Relaxed structures from a DFT study of interstitial O near the interface of amorphous ZrO2 on amorphous Al2O3

They can include metastable forms and reference structures, such as a clean host or a free molecule. Learned potentials proposed many of the starting structures, and made any amorphous part.

A periodic cell (Al104O317Zr80, charge -1, net moment 1 μB), relaxed in HSE06:
501
Lattice="11 11 0 -11 11 0 0 0 23.5601" pbc="T T T"
O 0.724 15.526 0.113
O 0.743 4.498 0.161
Zr 0.024 17.554 0.18
Zr 0.001 6.515 0.27
Zr 1.142 9.487 0.278
Zr 1.233 20.492 0.303
Zr -6.357 13.15 0.388
Zr 4.622 13.225 0.444
O 3.896 5.378 0.512
O 6.941 7.179 0.497
O 2.341 11.147 0.512
O -8.626 11.175 0.474
O -1.387 14.074 0.518
O 3.883 16.347 0.495
O -1.352 3.016 0.557
O -4.035 7.031 0.733
Zr -2.867 12.759 0.777
Zr 8.119 12.762 0.799
O -2.235 10.853 0.926
Zr 7.913 8.844 1.034
Zr -3.119 8.966 0.98
Zr -6.334 9.888 1.002
O -1.178 19.088 1.034
O -1.271 7.982 1.101
Zr 4.409 10.004 1.058
O 8.505 10.89 1.375
O 1.334 18.652 1.435
O -6.664 7.671 1.478
O 1.287 7.685 1.457
O 4.299 7.741 1.464
O -3.541 4.864 1.601
O 0.872 12.93 1.619
O -3.557 15.949 1.564
O 0.937 1.908 1.661
O 6.217 9.77 1.774
Zr -5.59 5.711 1.943
Zr 5.408 5.712 1.93
O -4.634 9.986 1.984
O -6.601 11.984 1.96
O 4.307 12.011 2
O -5.976 14.59 2.009
O 5.003 14.596 2.043
O -0.811 5.601 2.103
Zr 0.014 14.785 2.146
O -0.799 16.708 2.07
Zr 0.039 3.727 2.224
O 0.531 10.006 2.204
O 0.633 20.954 2.232
O -7.762 9.75 2.531
O -3.94 12.537 2.551
O 6.938 12.587 2.557
O 3.133 9.796 2.652
Zr -8.877 11.54 2.724
Zr 2.031 11.602 2.742
Zr -0.408 8.298 2.933
Zr -0.335 19.198 2.911
O 1.651 15.28 3.048
O 1.656 4.307 3.114
O 8.467 8.966 3.087
O -2.521 9.055 3.106
Zr 2.995 18.859 3.248
Zr 2.969 7.849 3.257
Zr -2.627 16.345 3.334
O -4.282 17.673 3.348
Zr -2.612 5.299 3.358
O 3.946 6.058 3.383
O -4.302 6.625 3.415
Zr 7.422 10.764 3.385
O 3.943 17.069 3.401
Zr -5.74 13.289 3.54
Zr 5.196 13.311 3.62
O -1.433 14.611 3.619
O -1.454 3.54 3.657
Zr -3.617 10.753 3.688
O 1.162 7.188 3.931
O 1.206 18.075 3.919
O -7.639 12.51 4.093
O 3.285 12.578 4.111
O -1.875 11.755 4.165
O -3.981 14.918 4.189
O 7.009 14.911 4.231
O -1.576 6.982 4.297
O 9.03 11.67 4.25
O -1.541 17.97 4.3
O -4.983 9.472 4.518
O 6.123 9.601 4.478
O -9.959 11.687 4.455
O 0.997 11.715 4.471
Zr 2.819 4.799 4.634
Zr 2.74 15.83 4.585
O -6.466 14.77 4.743
O 4.477 14.839 4.747
O -0.018 20.043 4.814
Zr -3.502 7.899 4.865
Zr 7.521 7.941 4.866
O -0.136 9.054 4.901
Zr -2.602 13.514 5.002
O -7.556 8.378 5.112
O 3.511 8.353 5.095
O -4.423 12.364 5.059
Zr 8.355 13.477 5.064
O 6.477 12.468 5.158
Zr 10.419 10.82 5.538
Zr -0.62 10.872 5.537
O -2.61 9.739 5.636
O 1.768 14.337 5.649
O 1.838 3.306 5.665
O -3.41 5.984 5.74
O 8.587 9.512 5.728
O -3.439 17.008 5.725
Zr 0.151 7.151 5.761
Zr 0.171 18.153 5.751
Zr -8.612 12.33 5.956
Zr 2.35 12.368 5.981
Zr -5.053 15.672 6.017
Zr 5.923 15.715 6.013
O 1.746 5.858 6.053
Zr 4.826 9.425 6.146
O 1.745 16.854 6.085
Zr -6.199 9.375 6.2
O -0.93 1.928 6.282
O -6.785 11.354 6.31
O 4.18 11.387 6.294
O -0.974 12.934 6.301
O -0.71 5.406 6.444
O 4.241 5.809 6.458
O -0.721 16.439 6.474
O 4.264 16.88 6.51
O -4.481 8.252 6.648
O 6.49 8.291 6.616
O -3.181 3.518 6.712
O -3.185 14.539 6.664
O -9.67 10.829 6.784
O 1.3 10.855 6.789
Zr 0.765 4.105 7.218
O -6.006 14.175 7.232
O 4.97 14.219 7.203
Zr 0.747 15.129 7.233
O 1.094 8.023 7.354
O 1.067 19.024 7.362
Zr 5.793 12.347 7.47
Zr -2.473 5.338 7.569
Zr 2.944 6.837 7.629
Zr -3.13 9.533 7.638
Zr 7.887 9.524 7.642
O -1.071 10.412 7.566
O 9.97 10.432 7.585
O 7.816 11.768 7.613
Zr -5.249 12.302 7.599
Zr -2.494 16.357 7.584
O -3.226 11.77 7.71
Zr 2.931 17.838 7.662
O 1.613 2.315 7.933
O -2.019 7.55 7.866
O 3.776 8.687 7.926
O 5.856 10.296 7.946
O 1.608 13.33 7.923
O -2.077 18.532 7.926
O -4.526 5.261 8.001
O -7.262 8.685 7.977
O -5.153 10.237 7.996
O -4.539 16.234 8.014
Zr -1.436 1.587 8.251
Zr -1.463 12.585 8.279
O -0.939 3.731 8.406
Zr 0.73 9.814 8.422
O -0.959 14.73 8.413
Zr 0.756 20.811 8.438
O 1.639 5.404 8.485
O 1.621 16.416 8.513
O -7.028 11.918 8.883
O 3.995 11.961 8.884
Zr 5.143 15.186 9.03
Zr -5.859 15.143 9.067
O -4.861 13.331 9.346
O 6.179 13.365 9.256
O 4.136 6.013 9.434
O 0.027 0.719 9.516
Zr 4.317 10.014 9.515
O -0.01 11.7 9.518
O 4.134 17.026 9.457
O -2.359 5.581 9.586
O -2.571 9.469 9.631
O 8.449 9.495 9.634
Zr -6.689 9.99 9.583
O -2.368 16.574 9.604
O 3.247 3.601 9.779
O -8.811 10.369 9.83
O 2.19 10.385 9.775
Zr -8.734 12.733 9.781
Zr 2.273 12.743 9.769
O 3.258 14.609 9.755
Zr -1.592 7.502 9.955
O 0.074 8.678 10.026
Zr -1.591 18.5 9.974
O 0.08 19.67 10.023
O -2.018 2.186 10.105
O -2.023 13.191 10.13
O -5.211 8.486 10.204
O 5.794 8.509 10.155
O 2.31 7.379 10.251
O 2.315 18.368 10.304
Zr 2.192 5.322 10.458
Zr 2.204 16.311 10.473
Zr -1.366 4.079 10.622
Zr -1.355 15.08 10.621
O 0.838 3.774 10.657
O 5.76 10.949 10.733
O 0.857 14.765 10.656
O -5.245 10.944 10.762
O -0.393 6.097 11.113
Zr -6.502 7.251 11.115
Zr 4.493 7.272 11.06
Zr 5.616 12.89 11.144
O -5.382 15.016 11.12
O 5.63 15.04 11.07
O -0.391 17.091 11.12
Zr -3.74 9.672 11.244
Zr 7.259 9.681 11.231
Zr -5.376 12.875 11.297
Zr -0.823 0.863 11.445
O 3.656 9.094 11.431
Zr 1.552 8.933 11.538
O -7.333 9.075 11.479
Zr -0.838 11.872 11.479
O -7.305 12.584 11.481
O 3.697 12.625 11.459
O -2.61 7.868 11.615
O -2.609 18.894 11.63
Zr 1.553 19.934 11.559
O 1.279 1.453 11.744
O 1.288 12.451 11.729
O 8.183 11.414 11.948
O -2.838 11.422 11.962
O -2.728 15.465 12.138
O -0.818 2.737 12.25
O -2.736 4.471 12.157
O 3.247 5.935 12.189
O -4.838 6.548 12.244
O 6.166 6.587 12.185
O 3.259 16.883 12.222
Al -4.456 4.818 12.299
O -0.048 10.115 12.284
O -0.802 13.751 12.256
Al -4.438 15.867 12.267
O -0.075 21.107 12.268
Al 0.88 3.196 12.366
Al 0.895 14.188 12.366
Al -0.226 6.29 12.872
Al -8.285 12.232 12.939
Al 2.722 12.231 12.91
Al -0.223 17.286 12.876
O 1.142 7.468 13.005
O 6.451 13.151 12.967
O 1.142 18.457 13.021
Al -3.458 7.355 13.145
O -4.62 13.053 13.125
Al -3.479 18.378 13.144
O 0.658 4.793 13.24
O -4.02 9.106 13.205
O 6.941 9.136 13.197
O 0.677 15.788 13.24
O -8.916 10.445 13.358
O 2.097 10.509 13.422
O 2.204 2.918 13.537
Al 8.106 12.376 13.529
Al -2.95 12.345 13.581
O 2.199 13.891 13.561
O -1.896 6.338 13.705
O -1.891 17.346 13.696
Al 2.756 6.615 13.803
O 4.24 11.666 13.827
O -1.188 11.767 13.834
O 9.806 11.758 13.849
Al 2.739 17.575 13.815
O -6.834 11.65 13.922
O -4.334 15.727 14.022
Al 0.297 21.674 14.031
O -4.37 4.638 14.068
Al -2.58 4.582 14.149
Al 0.297 10.686 14.064
Al -2.569 15.581 14.124
O -7.46 8.16 14.152
O 3.522 8.239 14.157
Al -7.483 9.982 14.416
Al 3.559 10.053 14.446
Al 5.61 12.553 14.421
O -2.339 2.849 14.458
O -2.357 13.847 14.456
O 4.393 5.946 14.619
O 7.018 11.497 14.735
Al -5.452 12.408 14.719
O 4.376 16.863 14.719
Al 1.519 4.082 14.846
O -3.93 11.41 14.79
O -4.228 7.339 14.938
O 6.761 7.354 14.919
Al -4.139 9.652 14.88
Al 6.843 9.725 14.859
Al 1.494 15.081 14.851
O 0.855 1.192 15.037
Al -0.771 2.131 15.082
O 0.818 12.204 15.11
Al -0.804 13.126 15.095
Al -6.101 7.538 15.213
Al 4.886 7.598 15.185
O 1.966 5.826 15.256
Al 5.42 15.625 15.335
Al -5.565 15.723 15.258
O 1.926 16.827 15.265
O -5.845 9.488 15.404
O -0.203 9.657 15.416
O -0.211 20.656 15.385
O -0.172 3.839 15.518
O 5.169 9.528 15.454
O -5.795 13.991 15.489
O -0.193 14.842 15.516
O 5.223 13.822 15.599
O 8.217 9.198 15.833
O -2.776 9.154 15.888
O -2.578 5.227 15.992
O -8.081 10.647 15.957
O 3.061 10.832 15.975
O -2.579 16.24 15.97
Al -2.794 7.297 16.115
Al -2.8 18.325 16.075
O 2.363 3.15 16.157
Al -8.818 12.283 16.197
Al 2.151 12.35 16.238
O 2.359 14.196 16.181
O -1.02 7.089 16.396
O -1.027 18.106 16.384
Al 9.315 10.44 16.53
O -1.43 12.218 16.487
O 9.635 12.238 16.494
Al -0.768 5.194 16.63
Al -1.712 10.423 16.582
Al -0.785 16.207 16.622
Al 0.034 8.477 16.707
O -5.824 11.867 16.736
Al 0.045 19.483 16.677
O 4.297 7.371 16.842
O -6.627 7.436 16.895
Al 2.237 6.26 16.998
O -5.155 15.94 17.047
Al 2.193 17.25 16.999
Al -6.64 10.302 17.059
O 5.854 15.899 17.081
Al 4.315 10.324 17.206
Al -5.541 13.512 17.208
O 1.622 18.945 17.329
O 1.605 7.935 17.365
Al 5.495 13.419 17.368
O 5.289 11.739 17.542
O -3.795 13.865 17.522
Al -3.382 15.69 17.503
Al -3.364 4.699 17.555
O 0.682 5.555 17.574
O 7.237 13.87 17.578
O 0.667 16.541 17.579
O -3.613 7.143 17.719
Al -2.54 12.661 17.748
Al 8.509 12.678 17.745
O -3.648 18.178 17.66
O 8.005 11.004 17.788
O -0.656 20.724 17.806
Al 2.497 3.354 17.945
O -0.664 9.715 17.852
O -3.004 10.979 17.864
O -8.56 12.508 17.908
O 2.433 12.549 17.944
Al 5.603 7.62 17.976
Al -5.333 7.706 18.032
Al 2.504 14.391 17.97
O -1.456 4.38 18.125
O 3.153 5.157 18.055
O -5.372 9.474 18.117
O -1.463 15.405 18.11
O 3.152 16.205 18.061
O 5.507 9.342 18.193
O -7.929 10.099 18.424
O 2.937 10.071 18.417
O -6.617 14.131 18.502
Al 4.855 4.97 18.596
O 4.348 14.186 18.564
Al 4.858 16.017 18.608
Al 2.155 19.7 18.845
Al 2.075 8.668 18.912
Al 6.845 10.274 18.853
Al -4.028 10.169 19.028
O 1.106 3.574 19.087
O 1.128 14.567 19.139
O -3.416 16.157 19.248
O -1.862 2.024 19.325
O -3.391 5.114 19.317
Al 0.106 5.097 19.251
O -5.676 6.602 19.344
O 5.272 6.579 19.324
O -1.862 13.086 19.285
Al 0.111 16.073 19.257
Al -8.41 11.543 19.446
Al 2.629 11.517 19.45
Al -2.979 17.994 19.424
Al -0.34 21.39 19.419
Al -2.973 6.953 19.537
Al -0.374 10.38 19.491
O 7.65 8.88 19.642
O -1.237 6.763 19.733
O -10.219 11.681 19.73
O -1.252 17.885 19.667
Al -2.201 3.804 19.788
O -3.297 8.777 19.785
O 0.814 11.63 19.753
Al -2.226 14.856 19.75
O 0.689 20.013 19.819
O 0.619 8.972 19.893
O 2.993 7.93 20.205
O -4.349 11.541 20.177
O 3 18.926 20.164
O 1.095 6.222 20.29
O 6.674 11.418 20.276
O 1.094 17.227 20.26
Al 0.887 2.376 20.373
O -8.338 13.087 20.403
Al 0.937 13.315 20.376
O -5.74 15.423 20.391
O 5.294 15.415 20.409
O 2.696 13.014 20.465
O 9.424 10.739 20.596
O -1.602 10.827 20.637
Al 3.921 14.227 20.583
Al -7.104 14.255 20.616
Al 0.019 18.588 20.616
Al -0.02 7.547 20.702
Al 8.253 12.238 20.71
Al -2.752 12.301 20.66
O -0.793 15.238 20.736
O -0.733 4.129 20.756
O -7.458 10.746 20.836
O 3.701 10.655 20.765
O 7.791 13.985 21.023
O -3.247 14.051 20.955
Al 2.681 17.323 21.042
Al -5.252 6.026 21.117
Al 5.753 6.055 21.079
Al 2.668 6.327 21.076
O -5.431 9.471 21.113
O -3.745 17.999 21.123
O -3.748 6.932 21.244
Al 7.219 8.732 21.339
Al 3.946 8.917 21.349
Al -7.113 8.98 21.294
Al -5.793 11.312 21.329
O 2.942 4.559 21.405
Al 5.239 11.294 21.442
O 2.943 15.541 21.363
Al -3.912 8.661 21.552
O 5.634 9.384 21.646
O -6.016 13.231 21.599
O 5.009 13.216 21.591
Al -4.656 14.425 21.821
Al 6.347 14.408 21.823
O -6.635 6.903 21.852
O 4.377 6.944 21.881
O 0.453 2.388 22.125
O 0.427 13.435 22.089
O 0.099 19.082 22.33
O 0.111 8.044 22.413
Al 9.496 10.584 22.355
O -2.616 12.126 22.414
O -4.606 5.005 22.545
O -2.546 9.208 22.526
Al -1.601 10.691 22.493
O 8.466 11.999 22.487
O -4.581 16.049 22.482
Al -0.645 3.817 22.602
O 8.321 9.279 22.599
Al -0.677 14.862 22.552
O 2.039 6.402 22.815
O 2.044 17.407 22.777
O -1.611 16.5 22.94
O -1.601 5.434 22.954
O -7.8 8.869 23.019
O 0.096 10.956 22.973
O 3.161 8.894 23.05
O -5.843 11.261 23.134
Al 2.508 15.555 23.139
O 0.056 21.891 23.061
Al 2.517 4.563 23.179
O 5.07 11.334 23.228
O -4.869 8.712 23.317
Al 1.26 12.522 23.444
O 2.766 13.778 23.443
Al 1.311 1.548 23.481
Al -3.271 5.606 23.52
Al 3.565 7.09 23.519
O -4.451 13.689 23.489
O 6.555 13.653 23.488
O -8.204 13.793 23.457
Al -3.287 16.687 23.49
Al 3.598 18.074 23.493

A periodic cell (Al104O317Zr80, charge -2), relaxed in HSE06:
501
Lattice="11 11 0 -11 11 0 0 0 23.5601" pbc="T T T"
O 0.723 4.487 0.079
Zr 0.058 6.559 0.135
Al 3.307 7.141 0.085
Al 3.274 18.109 0.104
O 0.696 15.507 0.169
Zr 0.012 17.556 0.179
O 7.199 7.318 0.413
Zr 1.165 9.456 0.433
Zr -6.361 13.207 0.442
Zr 4.609 13.187 0.43
Zr 1.135 20.461 0.414
O -1.381 3.088 0.534
O 3.746 5.403 0.544
O -1.392 14.08 0.536
O -8.681 11.14 0.582
O 2.334 11.165 0.639
O 3.678 16.38 0.58
Zr -2.86 12.765 0.823
Zr 8.15 12.784 0.836
O -0.654 8.476 0.988
Zr -2.869 8.823 1.083
Zr 8.071 8.957 1.05
Zr -6.467 9.919 1.066
Zr 4.53 9.949 1.078
O -0.879 19.306 1.064
O 1.802 7.551 1.228
O 1.663 18.54 1.271
O 4.448 7.751 1.401
O -2.424 10.938 1.449
O 8.649 10.958 1.404
O -3.859 5.135 1.458
O -6.636 7.703 1.46
O -3.623 16.039 1.583
O 0.899 1.935 1.663
O 0.851 12.936 1.699
O -4.654 9.721 1.761
O 6.367 9.847 1.767
Zr 5.273 5.77 1.942
O -2.361 7.081 1.934
O -6.635 12.04 2.015
O 4.412 12.028 2.015
O 4.898 14.597 2.019
O -6.028 14.653 2.013
Zr 5.175 16.672 2.004
Zr 0.066 3.847 2.15
O -0.338 5.848 2.094
O -0.818 16.852 2.107
Zr -0.001 14.799 2.182
O 0.793 20.794 2.416
O 0.918 9.742 2.469
O 7.003 12.632 2.62
O -4.036 12.653 2.597
O -7.661 9.844 2.685
O 3.409 9.856 2.732
Zr 2.084 11.546 2.786
Zr -8.883 11.604 2.761
Zr -0.522 7.978 3.022
O 8.503 8.954 3.119
Zr -0.419 19.105 3.089
O 1.673 4.191 3.163
Zr -2.763 5.505 3.153
Zr 2.856 7.96 3.242
O -2.439 9.119 3.246
O 1.556 15.328 3.157
Zr 2.894 18.94 3.272
O -1.564 3.728 3.444
O 3.855 6.176 3.373
O 6.636 6.708 3.399
Zr -3.592 10.785 3.388
Zr -2.724 16.348 3.358
O 3.78 17.139 3.436
O -4.51 6.644 3.529
Zr 7.447 10.792 3.508
Zr -5.814 13.398 3.619
Zr 5.183 13.35 3.612
O -1.531 14.602 3.565
O 1.186 7.074 3.97
O 1.154 18.14 3.965
O 9.099 11.812 4.149
O -7.688 12.6 4.13
O 3.293 12.565 4.13
O -4.038 14.973 4.229
O 6.917 14.989 4.16
O -2.013 11.719 4.312
O -1.651 6.923 4.431
O -1.653 17.955 4.398
O -4.917 9.638 4.504
O 6.043 9.576 4.455
O -9.995 11.741 4.465
O 0.96 11.725 4.481
Zr 2.672 4.989 4.632
O 4.42 14.905 4.702
O -6.566 14.951 4.712
Zr 2.665 15.932 4.681
Zr -3.557 7.972 4.914
Zr 7.437 7.955 4.868
Zr 8.342 13.609 4.911
O -0.124 8.954 4.955
Zr -2.663 13.527 5.048
O -0.191 19.999 4.996
O -7.565 8.432 5.135
O 3.419 8.427 5.14
O 6.506 12.462 5.129
O -4.575 12.564 5.208
Zr -0.619 10.791 5.54
Zr 10.378 10.902 5.506
O 8.393 9.798 5.589
O 1.856 3.406 5.723
O 1.8 14.364 5.7
O -2.481 9.571 5.778
O -3.525 17.035 5.779
O -3.519 6.087 5.854
Zr -0.042 7.158 6.022
Zr -8.667 12.414 5.977
Zr 2.306 12.379 5.973
Zr -5.163 15.758 6.037
Zr 5.885 15.779 5.966
Zr -0.082 18.159 6.05
Zr 4.76 9.455 6.136
O 1.641 5.93 6.19
Zr -6.237 9.473 6.16
O 1.603 16.915 6.173
O -1.004 1.97 6.259
O -0.758 5.199 6.322
O -6.866 11.432 6.309
O 4.137 11.42 6.308
O -0.975 12.987 6.307
O -0.796 16.198 6.319
O 4.193 5.939 6.492
O 4.154 16.887 6.491
O -3.264 3.541 6.61
O -4.538 8.371 6.682
O 6.515 8.365 6.652
O -3.267 14.521 6.715
O -9.731 10.894 6.783
O 1.274 10.851 6.787
Zr 0.754 4.153 7.25
O -6.134 14.275 7.24
O 4.904 14.267 7.173
Zr 0.72 15.126 7.243
Zr 5.743 12.429 7.447
O 1.111 19.1 7.431
Zr -2.483 5.302 7.534
O 1.115 8.102 7.451
Zr -5.27 12.433 7.471
Zr -2.507 16.296 7.54
Zr -3.212 9.735 7.617
Zr 7.805 9.758 7.555
O -1.079 10.5 7.616
O 9.903 10.478 7.553
O -1.607 18.342 7.644
Zr 2.892 6.911 7.698
O -1.576 7.299 7.714
O -3.229 11.839 7.658
O 7.771 11.852 7.688
Zr 2.884 17.9 7.683
O 5.82 10.38 7.929
O 1.55 13.313 7.944
O 1.535 2.326 7.952
O -4.547 5.264 8.009
O -7.237 8.74 7.972
O 3.782 8.744 7.974
O -5.204 10.391 7.953
O -4.567 16.27 8.04
Zr -1.433 1.636 8.24
Zr -1.436 12.623 8.262
O -0.984 3.743 8.427
O -0.982 14.754 8.449
Zr 0.727 20.883 8.434
Zr 0.727 9.877 8.467
O 1.554 16.454 8.549
O 1.571 5.467 8.568
O -7.064 11.995 8.875
O 3.996 12.022 8.913
Zr 5.106 15.228 9.004
Zr -5.887 15.196 9.087
O 6.161 13.428 9.222
O -4.874 13.384 9.287
O 4.097 17.06 9.443
O -0.022 0.712 9.516
O 4.101 6.052 9.47
O -2.614 9.288 9.506
O 8.362 9.283 9.468
Zr -6.698 10.06 9.548
Zr 4.316 10.064 9.537
O -2.387 5.588 9.581
O -0.005 11.744 9.554
O -2.382 16.615 9.564
O 3.214 3.645 9.816
O -8.825 10.402 9.814
O 2.194 10.438 9.802
Zr -8.731 12.788 9.784
Zr 2.242 12.78 9.791
O 3.222 14.639 9.772
Zr -1.52 7.448 9.904
Zr -1.536 18.471 9.902
O 0.064 19.709 10.023
O -2.035 2.19 10.117
O 0.072 8.716 10.057
O -2.044 13.198 10.131
O -5.225 8.514 10.176
O 5.766 8.534 10.176
O 2.305 7.419 10.31
O 2.303 18.401 10.306
Zr 2.14 5.348 10.508
Zr 2.165 16.33 10.48
O 0.818 3.749 10.648
Zr -1.384 4.068 10.609
Zr -1.377 15.084 10.614
O -5.186 10.958 10.701
O 5.829 10.979 10.697
O 0.84 14.747 10.653
O -0.342 6.085 11.092
Zr -6.524 7.288 11.088
Zr 4.466 7.304 11.087
Zr 5.586 12.915 11.098
O -5.394 15.02 11.126
O 5.601 15.06 11.057
O -0.365 17.086 11.095
Zr -3.722 9.625 11.192
Zr 7.283 9.634 11.176
Zr -5.352 12.879 11.242
Zr -0.807 0.867 11.45
O -7.332 9.122 11.456
O 3.658 9.147 11.454
Zr -0.838 11.891 11.487
O -7.273 12.576 11.479
O 3.685 12.617 11.468
Zr 1.56 19.962 11.546
O -2.548 7.858 11.585
Zr 1.555 8.967 11.573
O -2.54 18.882 11.589
O 1.298 1.454 11.738
O 1.277 12.46 11.76
O 8.235 11.343 11.916
O -2.815 11.375 11.933
O -2.746 4.469 12.135
O -2.745 15.477 12.123
O 3.264 5.94 12.213
O -4.825 6.575 12.201
O 6.182 6.599 12.177
O 3.265 16.913 12.21
O -0.819 2.739 12.26
Al -4.465 4.845 12.259
O -0.057 10.13 12.292
O -0.819 13.772 12.262
Al -4.455 15.876 12.27
O -0.058 21.115 12.273
Al 0.882 3.186 12.362
Al 0.884 14.195 12.371
Al -0.209 6.289 12.863
Al -8.263 12.225 12.929
Al 2.719 12.232 12.921
O 6.461 13.103 12.914
Al -0.211 17.297 12.86
O 1.143 7.474 13.022
O 1.146 18.47 13.013
Al -3.429 7.349 13.103
O -4.607 13.033 13.089
Al -3.436 18.37 13.109
O 0.699 4.797 13.207
O -4.011 9.098 13.155
O 6.972 9.118 13.152
O 0.691 15.802 13.222
O -8.905 10.453 13.363
O 2.096 10.492 13.405
O 2.203 2.896 13.542
Al 8.109 12.343 13.494
Al -2.948 12.33 13.558
O 2.2 13.899 13.561
O -1.878 6.318 13.676
O -1.877 17.333 13.678
Al 2.765 6.604 13.817
O 4.228 11.658 13.834
O 9.817 11.749 13.842
O -1.192 11.769 13.836
Al 2.746 17.587 13.807
O -6.821 11.643 13.921
O -4.372 4.649 14.024
O -4.336 15.718 14.022
Al 0.31 21.667 14.039
Al -2.584 4.561 14.106
O -7.448 8.173 14.141
Al 0.3 10.685 14.057
Al -2.569 15.57 14.113
O 3.538 8.22 14.154
O -2.358 2.827 14.438
Al -7.471 9.985 14.417
Al 3.561 10.035 14.429
Al 5.62 12.533 14.392
O -2.368 13.836 14.451
O 4.408 5.938 14.651
O 7.027 11.467 14.694
Al -5.434 12.402 14.697
O 4.382 16.885 14.701
Al 1.531 4.052 14.844
Al -4.121 9.634 14.84
Al 6.863 9.694 14.827
O -3.921 11.396 14.767
Al 1.505 15.072 14.849
O -4.205 7.349 14.904
O 6.786 7.363 14.906
O 0.852 1.17 15.069
Al -0.782 2.112 15.073
O 0.82 12.191 15.103
Al -0.81 13.118 15.092
O 1.98 5.791 15.249
Al -6.083 7.55 15.201
Al 4.91 7.591 15.193
Al 5.419 15.634 15.291
Al -5.551 15.708 15.273
O 1.937 16.817 15.254
O -5.815 9.486 15.4
O 5.187 9.515 15.43
O -0.191 9.635 15.389
O -0.197 20.632 15.383
O -0.175 3.82 15.466
O 5.219 13.842 15.522
O -5.788 13.973 15.491
O -0.193 14.83 15.487
O -2.755 9.153 15.85
O 8.231 9.189 15.825
O -2.574 5.215 15.957
O -8.059 10.631 15.963
O 3.037 10.775 15.957
O -2.577 16.222 15.966
Al -2.787 7.297 16.101
Al -2.795 18.32 16.088
O 2.359 3.121 16.174
Al -8.81 12.252 16.221
Al 2.165 12.315 16.232
O 2.359 14.171 16.176
O -1.008 7.066 16.378
O -1.021 18.087 16.386
Al 9.328 10.419 16.534
O -1.429 12.207 16.492
O 9.621 12.216 16.485
Al -0.767 5.163 16.599
Al -1.699 10.409 16.558
Al -0.791 16.177 16.61
Al 0.056 8.451 16.675
O -5.804 11.842 16.747
Al 0.061 19.461 16.678
O 4.346 7.397 16.859
O -6.598 7.475 16.883
Al 2.233 6.204 16.992
O 5.864 15.891 17.035
Al 2.179 17.214 16.995
Al -6.612 10.274 17.069
O -5.13 15.909 17.058
Al 4.355 10.294 17.161
Al -5.537 13.486 17.211
O 1.626 7.888 17.327
Al 5.477 13.421 17.288
O 1.628 18.904 17.337
O 5.259 11.753 17.367
Al -3.356 4.605 17.473
O 0.703 5.461 17.53
O -3.792 13.82 17.517
O 7.228 13.819 17.489
Al -3.354 15.632 17.502
O 0.665 16.484 17.555
O -3.613 7.22 17.702
Al 8.494 12.644 17.739
O -3.629 18.176 17.683
O -0.639 9.702 17.808
O 8.028 10.962 17.813
Al -2.537 12.627 17.767
O -0.633 20.709 17.805
O -2.977 10.938 17.886
O -8.494 12.478 17.93
O 2.444 12.52 17.936
Al 2.524 3.327 17.958
O 3.192 5.128 18.041
Al 5.63 7.631 18.009
Al -5.332 7.723 18.042
Al 2.525 14.363 17.964
O 3.171 16.186 18.032
O -1.43 4.309 18.072
O -1.461 15.339 18.092
O 5.572 9.363 18.204
O -5.353 9.486 18.2
O -7.922 10.044 18.405
O 2.989 10.05 18.384
O -6.584 14.113 18.541
O 4.372 14.168 18.523
Al 4.897 4.958 18.618
Al 4.885 16.008 18.587
Al 2.147 8.632 18.86
Al 6.937 10.202 18.925
Al 2.176 19.647 18.864
O 1.144 3.507 19.128
Al -3.953 10.121 19.083
O 1.151 14.536 19.146
Al 0.123 5.029 19.215
O -3.397 5.077 19.188
Al 0.121 16.037 19.243
O -3.401 16.103 19.242
O -1.905 2.047 19.313
O -5.7 6.611 19.336
O 5.296 6.565 19.346
O -1.911 13.061 19.321
Al -0.296 10.365 19.422
Al 2.683 11.486 19.44
Al -2.972 17.936 19.449
Al -0.3 21.36 19.422
Al -2.965 6.912 19.461
Al -8.303 11.464 19.462
O -1.216 6.74 19.594
O 7.714 8.822 19.718
O -10.125 11.601 19.748
O -1.238 17.8 19.651
Al -2.213 3.822 19.762
O 0.674 8.949 19.799
O 0.866 11.613 19.767
Al -2.214 14.826 19.78
O 0.691 19.959 19.811
O -3.293 8.735 19.896
O 1.161 6.201 20.133
O 3.048 7.916 20.165
O 1.138 17.211 20.169
O 3.036 18.91 20.186
O -4.296 11.422 20.305
O 6.698 11.409 20.275
Al 0.996 2.281 20.394
O -8.247 12.983 20.449
O 2.756 12.991 20.45
Al 1.004 13.296 20.404
O -5.676 15.405 20.421
O 5.29 15.428 20.367
Al 0.021 7.498 20.553
O -1.539 10.806 20.559
O 9.463 10.798 20.569
Al -7.028 14.193 20.606
Al 3.967 14.216 20.577
Al 0.028 18.526 20.595
O -0.776 4.218 20.739
O 3.749 10.622 20.743
Al -2.736 12.279 20.737
Al 8.25 12.276 20.716
O -0.772 15.224 20.742
O -7.255 10.611 20.794
Al 2.707 6.302 21.005
O 7.801 14.031 21.043
Al 2.691 17.294 21.029
Al -5.315 6.027 21.128
Al 5.713 6.056 21.15
O -3.702 6.767 21.116
O -3.184 14.035 21.067
O -3.735 17.931 21.149
O 2.983 4.511 21.341
Al 7.262 8.662 21.425
Al -7.028 8.841 21.407
Al 3.969 8.867 21.383
Al 5.268 11.26 21.439
O 2.964 15.505 21.366
Al -5.706 11.211 21.476
O -5.949 13.206 21.629
O 5.051 13.22 21.601
Al -3.76 8.445 21.726
O -5.326 9.318 21.683
O 5.674 9.348 21.66
O -6.695 6.914 21.932
O 4.328 6.935 21.918
Al -4.634 14.436 21.871
Al 6.374 14.423 21.893
O 0.434 2.384 22.093
O 0.445 13.421 22.108
O 0.044 7.99 22.235
Al -1.427 10.639 22.318
Al 9.531 10.65 22.322
O 0.039 19.024 22.298
O -2.487 12.033 22.499
O 8.473 12.036 22.488
Al -0.688 3.851 22.56
O -4.696 5.035 22.554
O 1.964 6.34 22.649
O -2.507 9.329 22.637
O 8.404 9.327 22.586
Al -0.682 14.843 22.569
O -4.627 16.059 22.568
O 1.927 17.334 22.671
O -1.63 5.503 23
O 3.151 8.936 23.039
O -1.604 16.481 22.955
Al 2.492 4.538 23.101
O -7.875 8.898 23.073
O 0.12 10.962 23.065
Al 2.451 15.519 23.122
O 0.073 21.924 23.074
O 5.069 11.311 23.214
O -5.886 11.309 23.253
Al -3.363 5.863 23.418
O -8.221 13.764 23.432
Al 1.272 1.529 23.495
O -3.961 7.541 23.459
Al 1.248 12.517 23.52
O -4.43 13.681 23.527
O 6.553 13.656 23.542
O 2.741 13.753 23.451
Al -3.281 16.721 23.505
